DFT results

Ca1 In2 La1 (space group I4/mmm) by DFT-LDA → density of states within about 0.4 eV of the Fermi level 0.652 states/eV per atom
As1 Ga5 P4 (space group R3m) by HSE → calculated smallest direct gap 2.190 eV; vs measured: GaP0.8As0.2 (alloy, F-43m): smallest direct gap = 2.44 eV (polycrystal, 1e+17 carriers per cm³, 300 K, electroreflectance)
gamma-TiCu (space group P4/nmm), (0 0 1)-oriented surface, t_film = 11.9 Å by GGA-PBE → density of states within about 0.2 eV of the Fermi level 1.161 states/eV per atom
B1 LiH, Pb incorporated on the Li sublattice, 1 of 27 replaced by GGA-PBEsol → lattice constant a 4.075 Å, mean distance from the doped site to its 6 nearest neighbours 2.305 Å, change in volume per atom 7.051 %
O2 Zr1, thin film exposing the (010) face, ~8 Å thick by GGA-PBE → lattice constant a 5.176 Å, lattice constant b 5.364 Å, mean distance to the nearest neighbour 2.030 Å, height between the outermost atoms 6.870 Å
O8 Si1 Sn1 Zn4 (space group F-43m), H incorporated on the O sublattice (1-fold site), 1 of 32 replaced by GGA-PBEsol → substitution energy 4.18 eV
Ca1 F6 Mg1 Rb2 (space group Fm-3m), neutral Mg self-interstitial, 30-atom simulation cell by GLLB-SC → calculated widest gap near the Fermi level 5.552 eV, calculated gap between filled and empty levels 3.231 eV
CuCo2S4 (space group Fd-3m) by MACE-MPA-0 (machine-learned potential) → formation energy -0.41 eV per atom
Mg1 O2 Pb1 (space group P4/nmm), (1 0 0)-oriented surface, t_film = 4.0 Å by PBE+D3(BJ) → calculated band gap 1.84 eV
Ga2 In1 P3 (space group Cmc21), (1 1 0)-oriented surface, t_film = 11.6 Å by WC → calculated smallest direct gap 1.600 eV
KF (space group Fm-3m), (001) surface, 13.5 Å film by PBE+D3 → calculated band gap 5.29 eV; vs measured: bulk KF (rock salt, Fm-3m): band gap = 10.8 eV (mostly low-temperature values)
C14 ZrOs2, Hf incorporated on the Zr sublattice, 1 of 12 replaced by PET-OMat-S (machine-learned potential) → substitution energy -0.02 eV